Calculated properties

Q: What does MACE-MPA-0 (machine-learned potential) give for cubic Li$_3$Al (Fm-3m)?
A: The mean atomic volume is 16.4 A^3/atom.

Task: estimate the HISS+SOC result for monoclinic GeSiC (Cm).
Answer: mean atomic volume 13.9 A^3/atom

Task: estimate the PET-OMAD-S (machine-learned potential) result for orthorhombic WMoRh$_2$ (Cmmm).
Answer: mean atomic volume 14.3 A^3/atom

Task: estimate the r²SCAN result for hexagonal AgLuZn (P-62m).
Answer: mean atomic volume 19.5 A^3/atom

Task: estimate the r²SCAN result for IrSnTe (P21/c).
Answer: mean atomic volume 22.7 A^3/atom

Task: estimate the MACE-MPA-0 (machine-learned potential) result for triclinic WNb$_4$ (P-1).
Answer: mean atomic volume 17.8 A^3/atom

Task: estimate the HSE06 result for tetragonal Sc$_4$Au$_6$CuAg (I4mm).
Answer: mean atomic volume 18.1 A^3/atom

Task: estimate the optB88-vdW result for monoclinic Ga$_3$AlSb$_4$ (Pm).
Answer: mean atomic volume 30.4 A^3/atom

Task: estimate the HSE06 result for hexagonal Ba$_2$Ga$_3$Si (P6/mmm) ((11-20) biaxial strain, ε = -3%).
Answer: mean atomic volume 26.7 A^3/atom

Q: What does SevenNet-l3i5 (machine-learned potential) give for SrCa2LaNi (P4/mmm) (-2.25% biaxial strain in the (100) plane)?
A: The mean atomic volume is 35.8 A^3/atom.

Q: What does r²SCAN give for monoclinic NbMoGe$_4$ (C2/m)?
A: The mean atomic volume is 15.6 A^3/atom.

Q: What does LDA give for monoclinic AuAsS (Cm) (remark: doubtful: it relaxed to a cell whose proportions differ from the given one's by over 8%)?
A: The mean atomic volume is 18.8 A^3/atom.